Formula & Space group & System & Theory & Remark & Result & experiment \\
\hline
iron diselenide (FeSe2) & P-3m1, #164 & - & LDA & not the ground state & computed energy band gap 0.0 eV & FeSe2 (orthorhombic, Pnnm): band gap 1.0 eV \\
Hf4TiC2N3 & R3m, #160 & +1.5% uniaxial strain along [0001] & PBEsol & - & computed energy band gap 0.0 eV & - \\
SiGe & Cm & - & PBEsol & doubtful: it includes the strain energy of another functional's geometry & ΔEf 0.0 eV/atom & - \\
Al4PAs2Sb & Pm, #6 & - & GFN1-xTB (tight binding) & - & lowest zone-centre optic mode frequency (negative when imaginary) -34.76 cm⁻¹ & - \\